gas-phase dissociative ionization e⁻ + (SiMeCl2)2 → CH3SiClSiCl2CH3 + Cl⁺ + 2 e⁻, parent molecule: 1,1,2,2-tetrachloro-1,2-dimethyldisilane
functional: r²SCAN-D4//ωB97X-D3(BJ)
remark: not checked against measurements
thermodynamic threshold energy at 0 K: 17.64 eV

parallel bilayer of CdI2-type PbCl2 on InSe in AbbA BcA stacking, site letters run upward, cations lowercase and anions uppercase, layers constrained to equal in-plane lattice constants
functional: rev-vdW-DF2
remark: not checked against measurements; sensitive to the choice of valence shells
interlayer gap Δz between the interfacial atomic planes: 2.980 angstrom

hydroxylated monoclinic ZrO$_2$ ($\bar{1}$11) surface with 4.5 bridging OH/nm², after uptake of 1.5 HCl/nm², reaction HCl(g) → HCl(surface, split or whole), 1.33 nm² supercell
functional: r²SCAN+rVV10
remark: not checked against measurements; a rebuilt layer, which a real surface needn't reach
average reaction energy from zero to this coverage: -1.84 eV
average reaction energy from 0.8 per nm² to this coverage: -1.85 eV

AlOCl → AlCl + O (gas phase)
functional: CCSD(T)//ωB97X-D3(BJ)
remark: not checked against measurements
bond cleavage energy at 0 K: 4.34 eV

monoclinic HfO$_2$ [No. 14], tantalum substituting for hafnium, spin state with total moment 0 μB for defect charge +1 and 1 μB for defect charge 0
functional: DD-r²SCAN
remark: the host also self-traps holes; such values missed their lab check
emission bandwidth at 0 K for hole capture by a center of charge 0: 0.57 eV

Al [No. 225]
functional: r2SCAN
a-axis lattice constant: 3.988 angstrom
lab value: a = 4.05 Å (pure aluminum)

diamond cubic Si [No. 227], chlorine–germanium defect pair ($\mathrm{Cl_{i}}$–$\mathrm{Ge_{Si}}$), charge +1, atom: Ge with 4 Si at 2.36 to 2.41 Å, part of the defect
functional: r²SCAN ΔSCF
remark: such values missed their lab check; one k-point can split like atoms by about 0.3 eV
Ge 2p core-level binding energy shift relative to substitutional Ge on the Si site in charge state 0: 0.32 eV
initial-state contribution to the Ge 2p core-level shift relative to substitutional Ge on the Si site in charge state 0: 0.34 eV
core-hole screening contribution to the Ge 2p binding-energy shift with respect to substitutional Ge_Si with charge 0: -0.02 eV

CHNH adsorbed on Si-terminated MnP-type RhSi(011) (axes b < a < c)
functional: rev-vdW-DF2
remark: this method missed its lab check
reaction energy to form it from the gases CH$_4$, NH$_3$ and H$_2$: 1.27 eV

BH$_3$* → BH$_2$* + H* on W(110)
functional: RPBE//rev-vdW-DF2
E$_a$ from the adsorbed reactant: 0.33 eV
E$_{TS}$ − E(gas-phase reactant): -2.31 eV

cluster of 5 Cu atoms on the bare TiC(100) surface, best structure from the search, no reaction with the substrate
functional: RPBE
remark: the same calculation in r2SCAN+rVV10 missed its lab check
average adatom–adatom binding energy per atom of the cluster, isolated-adatom reference (positive = attractive): 0.64 eV
ΔE for detaching one adatom to infinite separation on the surface: 0.77 eV
formation energy per atom relative to the bulk metal: 0.60 eV
binding energy per atom relative to free atoms (positive = bound): 2.44 eV
fragmentation energy into adsorbed clusters of 3 and 2 atoms: 1.04 eV

La/Ta co-doped tetragonal Hf$_{0.5}$Zr$_{0.5}$O$_2$ (P42/nmc) with 12.5% La and 12.5% Ta on the cation sites, unstressed, disorder represented by a single Hf$_{12}$Zr$_{12}$La$_4$Ta$_4$O$_{64}$ quasirandom cell
functional: r2SCAN
remark: the same calculation in r2SCAN+rVV10 missed its lab check; the tetragonal cell is distorted, and is tetragonal only on average
mean static dielectric constant at fixed strain: 30.1
smallest eigenvalue of the static ε$_r$ tensor at zero strain change: 20.6
ε$_2$^S (static, ε$_1$^S ≤ ε$_2$^S ≤ ε$_3$^S, principal values): 32.2
greatest principal value of the static relative permittivity tensor at zero strain change: 37.5

(523) Mo surface [No. 229], stepped surface with (211) terraces, unreconstructed
functional: RPBE on rescaled PBEsol geometries
remark: not checked against measurements
E$_{surf}$: 2.8 J/m²
lab value: Mo (Im-3m): mean surface energy = 1.96 J/m² (solid at melting point)

the gas-phase dissociative electron attachment e⁻ + SiCl(NH2)2 → Si(NH2)2 + Cl⁻
functional: PBE0-D3(BJ)//ωB97X-D3(BJ)
remark: not checked against measurements
thermodynamic threshold energy at 0 K: -0.61 eV

amorphous SiO2 with 4.1 OH per nm², band of the Si-O stretch of OH bonded to Si (the 2nd highest in wavenumber of 3 such; one mode per cell) at the reacting site after the step O-SiHCl2* + H2O → O-SiHCl(OH)* + HCl (earlier: SiHCl3 binds at O-H and loses Cl as HCl), 1.5 nm² cell
functional: PBEsol
remark: one small patch, and a learned potential made the glass; the product may have lower forms
average length of the bonds undergoing the stretching vibration: 1.616 angstrom

OH-terminated amorphous Al$_2$O$_3$ (7.2 OH nm⁻²), reaction SiMe2(nBu)(NMe2) → SiMe2(nBu)* + NMe2* (SiMe2(nBu)(NMe2) = butyl(dimethylamino)dimethylsilane), surface cell area 2.22 nm²
functional: r²SCAN+rVV10
remark: one patch of a glass that a learned potential made; the slab has a lower form
length of the new Si-O bond in the product: 1.79 angstrom
length of the new N-Al bond in the product: 1.82 angstrom

a Si dangling bond (backed by two Si and one Ge) near the interface of nitrided SiO2 on Si0.75Ge0.25(110) strained to Si, 1.0 Å into the Si0.75Ge0.25 from interface 2
functional: TASK
remark: one site in one model; one charge is only metastable; the same calculation in HSE06 failed its lab check on Si and SiC
(+1/0) charge transition level above the VBM of Si$_{0.75}$Ge$_{0.25}$: -0.40 eV